A Ge(Zr)-V(O) pair in monoclinic zirconia (space group P21/c) (charge state -1, total spin 1/2, O site with CN = 3 (avg. O–Zr 2.09 Å), point group ≈ C1) was studied in HSE06, where its total germanium spin population equals 0.44 electrons, its total oxygen spin population equals 0.27 electrons and its total zirconium spin population equals 0.29 electrons.
Within DD-PBE0 on HSE06 geometries, Ni on Ge's site in rutile GeO2 (space group P42/mnm) (charge -2, spin 1, about D2h symmetry) is found to have a total germanium spin population of 0.02 electrons, a total nickel spin population of 1.74 electrons and a total oxygen spin population of 0.25 electrons.
Within DD-PBE0 on HSE06 geometries, Mn on Ge's site in diamond-cubic Ge (space group Fd-3m) (at the measured lattice, charge -2, spin 5/2, about Td symmetry) is found to have a total germanium spin population of 0.67 electrons and a total manganese spin population of 4.33 electrons.